{"compound": "NaMgAs", "space_group": "P4/nmm", "method": "PBEsol", "C33 [GPa]": 66.22, "C44 [GPa]": 16.00, "VRH Poisson's ratio": 0.250, "polycrystalline P-wave velocity [km s⁻¹]": 4.627, "S-wave velocity of the polycrystalline material [km s⁻¹]": 2.670, "Debye temperature derived from elastic moduli [K]": 311.4}
{"compound": "ordered CuAl0.5Ga0.5O2", "space_group": "P-3m1", "method": "PBEsol", "C33 [GPa]": 538.9, "C44 [GPa]": 33.47}
{"compound": "Mg2ZnS3", "space_group": "P3m1", "method": "PBE", "C33 [GPa]": 106.9, "C44 [GPa]": 18.79, "VRH Poisson's ratio": 0.331, "polycrystalline P-wave velocity [km s⁻¹]": 5.846, "S-wave velocity of the polycrystalline material [km s⁻¹]": 2.941, "Debye temperature derived from elastic moduli [K]": 350.0}
{"compound": "Ga3PAs2", "space_group": "P3m1", "method": "PBE", "C33 [GPa]": 140.4, "C44 [GPa]": 39.30, "VRH Poisson's ratio": 0.228, "HV (empirical estimate) [GPa]": 6.658, "polycrystalline P-wave velocity [km s⁻¹]": 5.134, "S-wave velocity of the polycrystalline material [km s⁻¹]": 3.047}
{"compound": "Ba2ScTaO6", "space_group": "P4/mmm", "method": "PBE", "C33 [GPa]": 234.7, "C44 [GPa]": 85.46}
{"compound": "LaLuAl2O6", "space_group": "P-3m1", "method": "PBE", "C33 [GPa]": 258.7, "C44 [GPa]": 114.7}
{"compound": "MgCd3Zn2O6", "space_group": "P3m1", "method": "PBE", "C33 [GPa]": 168.2, "C44 [GPa]": 20.65}
{"compound": "La2Sn", "space_group": "P63/mmc", "method": "PBE", "C33 [GPa]": 81.71, "C44 [GPa]": 21.88}
{"compound": "Zn4S3Te", "space_group": "P3m1", "method": "r2SCAN+D3(BJ)", "C33 [GPa]": 143.0, "C44 [GPa]": 26.24, "VRH Poisson's ratio": 0.302, "polycrystalline P-wave velocity [km s⁻¹]": 4.913, "S-wave velocity of the polycrystalline material [km s⁻¹]": 2.616, "Debye temperature derived from elastic moduli [K]": 314.5}
{"compound": "Zn2SSe", "space_group": "P3m1", "method": "PBEsol", "C33 [GPa]": 136.9, "C44 [GPa]": 25.52, "VRH Poisson's ratio": 0.312, "polycrystalline P-wave velocity [km s⁻¹]": 4.818, "S-wave velocity of the polycrystalline material [km s⁻¹]": 2.519, "Debye temperature derived from elastic moduli [K]": 305.1}
{"compound": "Cd2ZnSeTe2", "space_group": "P3m1", "method": "r2SCAN", "C33 [GPa]": 82.50, "C44 [GPa]": 15.22, "VRH Poisson's ratio": 0.333, "polycrystalline P-wave velocity [km s⁻¹]": 3.533, "S-wave velocity of the polycrystalline material [km s⁻¹]": 1.770, "Debye temperature derived from elastic moduli [K]": 188.9}
{"compound": "ordered AlAs0.5Sb0.5", "space_group": "P3m1", "method": "r2SCAN", "C33 [GPa]": 138.7, "C44 [GPa]": 29.54, "VRH Poisson's ratio": 0.260, "HV (empirical estimate) [GPa]": 5.509, "polycrystalline P-wave velocity [km s⁻¹]": 5.311, "S-wave velocity of the polycrystalline material [km s⁻¹]": 3.025}